compound	space group	theory	remark	energy of mixing from CaF2 and MgF2 in the Fm-3m structure [meV/atom]
Mg3CaF8	Pm-3m	DFT (PBEsol)	doubtful: the cell and its end members may not have kept one structure	35.24